Calculated properties

- single HF molecule on free-standing monolayer hexagonal BN with a four-ring, pyrene-like nanopore of 16 missing atoms, rimmed by 10 atoms each with one H, permeation TS, relaxed defect asymmetric about the sheet plane, one side designated upper: r2SCAN+rVV10 height of its centre of mass above the sheet's mid-plane -0.50 Å, lateral distance of its centre of mass from the defect's centre 1.49 Å, acute angle between the line from the molecule's F to its H and the sheet's normal 65 degrees, Bader charge of the molecule -0.01 e, shortest distance from the molecule's H to the sheet's H 2.09 Å, shortest distance from the molecule's F to the sheet's H 2.35 Å